Simulation summary

rev-vdW-DF2 predicts that the reaction Mo((CH3)3CN)2* + O* → Mo(CH3C(CH2)(CH3)N)((CH3)3CN)* + OH* on Mo(321) (remark: this method missed its lab check) has an activation barrier with respect to the separately adsorbed reactants of 1.15 eV. r2SCAN+rVV10//rev-vdW-DF2 predicts that the step in which adsorbed CH2CH and adsorbed O react to give adsorbed CH2C and adsorbed OH on Ru(0001) (remark: the same calculation in rev-vdW-DF2 missed its lab check) has an activation barrier with respect to the separately adsorbed reactants of 1.41 eV.